Calculated properties

the Ge–Si oxidation reaction between HO2⁻ and the GeH(GeH3)(SiH3)–SiH3 molecular cluster model of SiGe in aqueous solution (3 additional explicit water molecules, 1 M etchant, stepwise oxidation) was studied in LC-ωPBE-D3(BJ)/SMD//B3LYP-D4 (remark: this method missed its lab check; ωB97M-V's barriers for Ge and SiGe are far above those from measured etch rates), where its activation free energy at 25 °C (largest rise from the reactants or any earlier minimum) equals 86.6 kJ mol⁻¹ and its lg(k/s⁻¹) per bond from Eyring theory at 25 °C and c(etchant) = 1 mol/L equals -2.4.

Within LC-ωPBE-D3(BJ)/SMD//B3LYP-D4, the aqueous cleavage of the Si-C bond of Si(OH)3-CH2OH (a cluster model of a low-k film, as made or after a plasma) by HF2⁻ (3 additional explicit water molecules, 1 M etchant, associative mechanism) (remark: this method missed its lab check; B3LYP-D4 and ωB97M-V disagree, so the saddle may be misplaced) is found to have an activation free energy at 25 °C (largest rise from the reactants or any earlier minimum) of 146.1 kJ mol⁻¹ and a lg(k/s⁻¹) per bond from Eyring theory at 25 °C and c(etchant) = 1 mol/L of -12.8.

Within ωB97M-V/C-PCM//B3LYP-D4, the aqueous-phase hydrolysis of the Al-O linkage by water in the Al(OH)F(H2O)-OAl(OH)2(H2O) cluster representing Al2O3 (hydrolysis in pure water, 3 additional explicit water molecules) (remark: this method missed its lab check; the metal has fewer neighbors than in many solids, so may react far more easily than its film; the metal may hold too few waters; ωB97M-V's barriers on metals are below measured ones; forms with a further bridge, which can be much lower, were left out) is found to have an activation free energy at 25 °C (largest rise from the reactants or any earlier minimum) of 37.5 kJ mol⁻¹ and a lg(k/s⁻¹) per bond from Eyring theory in pure H2O at 25 °C of 6.2.

the cleavage of the Si–Si bond in the Si cluster model SiHF2-SiH3 by aqueous OH⁻ (microsolvated by 3 extra waters, 1 mol/L etchant, associative route, not the most favorable path found) was studied in r2SCAN-D4/SMD//B3LYP-D4 (remark: this method missed its lab check; rough, as a constrained structure stands in for a saddle), where its activation free energy at 25 °C (largest rise from the reactants or any earlier minimum) equals 50.2 kJ mol⁻¹.

Within ωB97M-V/C-PCM//B3LYP-D4, the breaking of the Ge-Sn bond in a cluster model of GeSn, GeH3-SnH3, on reaction with HF2⁻ in the aqueous phase (3 additional explicit water molecules, 1 M etchant, direct pathway without adduct formation) (remark: this method missed its lab check) is found to have an activation free energy at 25 °C (largest rise from the reactants or any earlier minimum) of 125.0 kJ mol⁻¹ and a lg(k/s⁻¹) per bond from Eyring theory at 25 °C and c(etchant) = 1 mol/L of -9.1.

Within PBE0-D3(BJ)/SMD//B3LYP-D4, the reaction of the OH⁻ ion with Si(GeH3)(SiH3)2-H (a cluster model of SiGe) in water that breaks the Si-H bond (3 additional explicit water molecules, 1 M etchant, associative mechanism) (remark: this method missed its lab check) is found to have an activation free energy at 25 °C (largest rise from the reactants or any earlier minimum) of 79.7 kJ mol⁻¹ and a lg(k/s⁻¹) per bond from Eyring theory at 25 °C and c(etchant) = 1 mol/L of -1.2.

the aqueous cleavage of the Si-Si bond of Si(OSiH3)(SiH3)(OH)-SiH3 (a cluster model of silicon with oxygen) by HF (3 additional explicit water molecules, 1 M etchant, associative mechanism) was studied in ωB97M-V/SMD//B3LYP-D4 (remark: this method missed its lab check), where its activation free energy at 25 °C (largest rise from the reactants or any earlier minimum) equals 72.7 kJ mol⁻¹, its lg(k/s⁻¹) per bond from Eyring theory at 25 °C and c(etchant) = 1 mol/L equals 0.1 and its per-bond log_10(k_TST/L mol⁻¹ s⁻¹) at 25 °C in the dilute limit equals 0.1.

Within PBE0-D3(BJ)/SMD//B3LYP-D4, aqueous-phase Si–Cl hydrolysis of SiH3-Cl by H2O (3 additional explicit water molecules, pure water, associative mechanism) (remark: this method missed its lab check) is found to have an activation free energy at 25 °C (largest rise from the reactants or any earlier minimum) of 20.3 kJ mol⁻¹ and a lg(k/s⁻¹) per bond from Eyring theory in pure H2O at 25 °C of 9.2.

Within ωB97M-V/C-PCM//B3LYP-D4, the aqueous cleavage of the Si-O bond of SiF-O at a corner of the cage Si4O6, whose other corners bear H (a cluster model of SiO2) by H3PO4 (3 additional explicit water molecules, 1 M etchant, associative mechanism) (remark: this method missed its lab check) is found to have an activation free energy at 25 °C (largest rise from the reactants or any earlier minimum) of 39.8 kJ mol⁻¹ and a lg(k/s⁻¹) per bond from Eyring theory at 25 °C and c(etchant) = 1 mol/L of 5.8.

Within PBE0-D3(BJ)/SMD//B3LYP-D4, the aqueous oxidation of the Si-C bond of Si(OH)3-CH3 (a cluster model of a low-k organosilicate) by peracetic acid (with 3 more explicit water molecules and 1 mol dm⁻³ etchant, oxidation in more than one step, not the most favourable route found) (remark: this method missed its lab check; a structure keeps a stray imaginary mode) is found to have an activation free energy at 25 °C (largest rise from the reactants or any earlier minimum) of 146.0 kJ mol⁻¹.

Within ωB97M-V/C-PCM//B3LYP-D4, the aqueous cleavage of the Si-O bond of Si(CH3)2(CH2OC(O)(C(CH3)(=CH2)))-OCH2CH3 by acid hydrolysis with H3O⁺ (3 additional explicit water molecules, 1 M etchant, associative mechanism) (remark: this method missed its lab check) is found to have an activation free energy at 25 °C (largest rise from the reactants or any earlier minimum) of 66.8 kJ mol⁻¹ and a lg(k/s⁻¹) per bond from Eyring theory at 25 °C and c(etchant) = 1 mol/L of 1.1.

Within LC-ωPBE-D3(BJ)/SMD//B3LYP-D4, the Ge–Si oxidation reaction between HO2⁻ and the GeH2(OH)–SiH3 molecular cluster model of SiGe in aqueous solution (3 additional explicit water molecules, 1 M etchant, stepwise oxidation) (remark: this method missed its lab check; ωB97M-V's barriers for Ge and SiGe are far above those from measured etch rates) is found to have an activation free energy at 25 °C (largest rise from the reactants or any earlier minimum) of 59.0 kJ mol⁻¹ and a lg(k/s⁻¹) per bond from Eyring theory at 25 °C and c(etchant) = 1 mol/L of 2.5.